Calculated properties

KTiOSe (Pmm2, no. 25)
functional: PBEsol
largest O–ligand distance in the first coordination shell: 1.914 angstrom

LiPd4AgAl2 (R-3m, no. 166)
functional: PBE
DOS within ~0.2 eV of E_F: 0.390 states/eV per atom

Mo4Se5S3 (Cm, no. 8)
functional: GFN1-xTB (tight binding)
atomic volume: 19.2 Å³ per atom

Ag5In4Sn (Cm, no. 8), (010) in-plane biaxial strain of -2%
functional: r2SCAN
unit cell dimension a: 19.05 angstrom
lattice constant b: 3.185 angstrom
c-axis lattice parameter: 7.053 angstrom
density ρ: 8.678 g/cm3
average nearest-neighbor distance ⟨d_NN⟩: 2.870 angstrom
shortest In–neighbor distance in the first coordination shell: 2.843 angstrom

Mg2CdO3 (C2/m, no. 12), (100) in-plane biaxial strain of +0.75%
functional: LDA
atomic volume: 10.5 Å³ per atom

HfZrO4 (I41/a)
functional: PBEsol
E − E(R-3m): -20.88 meV/atom

Nb3Si (Pm-3m, no. 221)
functional: PBEsol
remark: without LO-TO splitting
highest-frequency Γ mode without LO–TO splitting: 286 1/cm

GaAl4P5 (Imm2), -1% uniaxial strain along [010]
functional: LAK
harmonic mean of the directional hole effective masses: 0.364 m_0

B2 NiAl (Pm-3m), -0.8% uniaxial strain along [001]
functional: PET-OMat-S (machine-learned potential)
strain energy per atom: 0.202 meV/atom
σ (uniaxial, tension positive): -0.750 GPa

33R-silicon carbide, -2% strain applied along the [1-100] axis
functional: GFN1-xTB (tight binding)
computed min. direct gap: 3.005 eV
expt.: unstrained SiC (3C, F-43m): smallest direct gap = 6.0 eV (298 K)

SnSiGeO6 (P1), -4.5% biaxial strain in the (001) plane
functional: PBE
effective mass of electrons: 0.47 m_0

TaTiB2 (R-3m, no. 166)
functional: MACE-MPA-0 (machine-learned potential)
single-crystal elastic constant C44: 180.5 GPa
Poisson's ratio (Voigt–Reuss–Hill average): 0.259
longitudinal wave speed c_L in a polycrystal: 6.904 km s⁻¹
aggregate shear-wave velocity V_S: 3.935 km s⁻¹
elastic-constant Debye temperature T_D: 571.6 K

Ru11Rh (Pmm2, no. 25)
functional: LDA
DOS within ~0.4 eV of E_F: 0.878 states/eV per atom

LiAg2 (P-62m), -3.6% uniaxial strain along [1-100], other dimensions held
functional: RPBE
remark: doubtful: the k-mesh, or the interpolation on it, may be too coarse
DOS within ~0.2 eV of E_F: 0.255 states/eV per atom

Pb4Hg4S7Se (Cm, no. 8)
functional: HSE06@PBE
computed min. direct gap: 1.760 eV

Co3GeSnS2 (R-3m, no. 166), (0001) in-plane biaxial strain of -1.5%
functional: LDA
remark: doubtful: the smearing may have much effect on the result
total magnetic moment per atom: 0.00 Bohr magnetons per atom